Calculated properties

the zinc-blende ZnTe(100)/stannite Cu$_2$CdGeTe$_4$(001) interface was studied in r2SCAN+rVV10 with HSE06 band edges, where its valence-band offset (ZnTe minus Cu$_2$CdGeTe$_4$) equals 0.19 eV and its conduction-band offset (ZnTe minus Cu$_2$CdGeTe$_4$) equals 1.70 eV.

the In$_{0.9375}$Al$_{0.0625}$P/InAs$_{0.3125}$P$_{0.6875}$ heterojunction on a (001) InP substrate was studied in HSE06 + spin-orbit coupling, where its conduction-band offset (InAs$_{0.3125}$P$_{0.6875}$ minus In$_{0.9375}$Al$_{0.0625}$P) equals -0.232 eV, its valence-band offset (In$_{0.9375}$Al$_{0.0625}$P minus InAs$_{0.3125}$P$_{0.6875}$) equals -0.232 eV, its calculated E$_g$(In$_{0.9375}$Al$_{0.0625}$P) equals 1.483 eV and its calculated E$_g$(InAs$_{0.3125}$P$_{0.6875}$) equals 1.020 eV.

the interface between IrPt and amorphous SiO$_2$ was studied in r2SCAN meta-GGA (remark: a learned potential made the glass), where its effective gate work function φ$_m$,eff equals 5.030 eV, its metal work function after separation from the dielectric equals 5.366 eV and its W$_{sep}$ (unrelaxed) equals 0.358 J/m².

Within r2SCAN+rVV10 with HSE06 band edges, the spinel Mg$_2$GeO$_4$(111)/hexagonal WSe$_2$(0001) interface is found to have a valence-band offset (Mg$_2$GeO$_4$ minus WSe$_2$) of -4.52 eV and a conduction-band offset (Mg$_2$GeO$_4$ minus WSe$_2$) of -0.69 eV.

Zn substituting for Ga or In at the In$_{0.25}$Ga$_{0.75}$N/GaN(0001) interface (2.85×10¹⁴ atoms/cm²) was studied in r2SCAN meta-GGA, where its interface segregation energy with respect to a bulk-like site in GaN equals -0.09 eV, its interface segregation energy with respect to a bulk-like site in In$_{0.25}$Ga$_{0.75}$N equals 0.05 eV, its impurity energy difference (In$_{0.25}$Ga$_{0.75}$N bulk minus GaN bulk) equals -0.14 eV and its shift of the VBO and CBO (In$_{0.25}$Ga$_{0.75}$N − GaN) equals 0.03 eV.

Al(001) deposited on YAlO$_3$(001) (orthorhombic perovskite type) was studied in r2SCAN+rVV10 with HSE06 band edges, where its Schottky barrier to the conduction band equals 2.86 eV.

NiAl(110) deposited on Ta-terminated Ta$_2$AlC(0001) (211 MAX type) was studied in r2SCAN+rVV10, where its separation work equals 4.48 J/m², its W$_{ad}$ (capped at 2γ_metal) equals 4.00 J/m², its Young's contact angle equals 0 deg and its interfacial separation equals 2.19 Å.

the cubic Cs$_2$PbCl$_6$(110)/pyrochlore Lu$_2$Sn$_2$O$_7$(110) interface was studied in r2SCAN+rVV10, where its ideal work of separation (W$_{sep}$) equals 0.52 J/m², its minimum distance across the interface d$_{min}$ equals 2.83 Å and its interface dipole Δ equals -0.20 eV.

Within r2SCAN+rVV10, the tetragonal La$_2$O$_2$Te(101)/tetragonal Ba$_4$As$_2$O(101) interface is found to have an ideal work of separation (W$_{sep}$) of 1.04 J/m², a minimum distance across the interface d$_{min}$ of 2.23 Å and an interface dipole Δ of 0.10 eV.

Within r2SCAN meta-GGA, In substituting for Si at the MoSi$_2$(001)/Si(110) interface (1.59×10¹⁴ atoms/cm²) (remark: the contact is strongly strained; the reference site may not be converged; an idealized interface; this method failed its lab check) is found to have an E$_{seg}$ (from bulk Si) of -1.43 eV, an interface segregation energy with respect to a bulk-like site in MoSi$_2$ of -2.08 eV and an energy to move the dopant from the silicon interior to the MoSi$_2$ interior of 0.65 eV.

BiScO3/NaTa0.75Nb0.25O3 on KTaO3(001) was studied in a dielectric-dependent hybrid + spin-orbit coupling (remark: this method failed a lab check: barrier for electrons), where its conduction-band offset (NaTa$_{0.75}$Nb$_{0.25}$O$_3$ minus BiScO$_3$) equals -0.666 eV.

a bilayer with WSi$_2$N$_4$ on top of HfNCl was studied in r2SCAN+rVV10 with HSE06 band edges (remark: this method failed a lab check: barrier for holes), where its valence-band offset (HfNCl minus WSi$_2$N$_4$) equals -1.834 eV.

the orthorhombic Ba$_2$PdF$_6$(100)/emplectite BiCuS$_2$(001) interface was studied in r2SCAN+rVV10, where its ideal work of separation (W$_{sep}$) equals 0.42 J/m², its minimum distance across the interface d$_{min}$ equals 2.09 Å and its interface dipole Δ equals -0.21 eV.

NbSi2 on AlSb(110) was studied in r2SCAN with HSE06 band edges (remark: this method failed a lab check: a barrier's change between two contacts on one III–V crystal; this method failed a lab check: a barrier's change between two nitrides or other such compounds on Si or Ge), where its Schottky barrier to the conduction band equals 0.92 eV and its Schottky barrier to the valence band equals 0.65 eV.

a film of ScNiGa$_2$ on diamond(100) was studied in r2SCAN meta-GGA, where its specific interfacial energy equals 3.76 J/m².

P-4m2 InGaSb2(100) [zincblende (110)] on P42/mnm NiF2(100) was studied in r2SCAN+rVV10 with HSE06 band edges, where its valence-band offset (InGaSb$_2$ minus NiF$_2$) equals 3.88 eV and its conduction-band offset (InGaSb$_2$ minus NiF$_2$) equals -2.00 eV.